PBE+U gives NiAg2F5 (C2/c) a formation energy of -1.71 eV per atom.